TaNbRu2 (P4/mmm), +0.8% biaxial strain in the (001) plane | GGA-PBE | average DOS within approximately ±0.2 eV of the Fermi level: 0.882 states/eV per atom | ⟨v_F⟩: 3.816 10⁵ m/s